DFT results

At the rev-vdW-DF2 level, the reaction Hf(NH2)Cp2Cl* → HfCp2Cl* + NH2* on Hf/N-terminated HfN(100) (remark: this method puts whole depositions too far uphill) shows a reaction energy relative to isolated adsorbed species, without coadsorbate interactions of 0.50 eV.
At the harmonic transition-state theory on rev-vdW-DF2 level, the reaction Rh(EtCp)(cod)* → Rh(EtCp)* + cod* on Rh(211) precovered with 11.2 H per nm² (1.78 nm² cell, cod: 1,5-cyclooctadiene) (remark: this method missed its lab check on clean surfaces' barriers; the barrier may be too high, as the path starts above the reactants' lowest state; a lower path, on which other bonds change too, may exist; DFT didn't follow the whole path; may be too fast, as any rise to the separated fragments isn't counted) shows a log10 of the reactive sticking coefficient at 300 °C, neglecting site blocking by the layer of 0.0.